Computed values

According to LAK on r²SCAN geometries, an In atom (neighbours O at 2.05, 2.11, 2.13, 2.17, 2.42 and 2.43 Å; nearest metal Ga at 3.10 Å; 5.82 Å from the defect) at an O vacancy holding one H (charge 0; as H on metal; the missing O was bonded to 2 In, 1 Ga and 1 Zn; nearest metals Zn at 1.9 Å, Ga at 1.9 Å, In at 2.0 Å, In at 2.4 Å and Zn at 3.2 Å) in amorphous InGaZnO4 quenched at 3 K/ps (remark: a learned potential made the glass; it may ionize in a larger cell; this form is never the stable one in HSE06) has a net s spin on the atom (in its PAW sphere) of 0.002 electrons, a net p spin on the atom (in its PAW sphere) of 0.002 electrons and a net d spin on the atom (in its PAW sphere) of 0.001 electrons.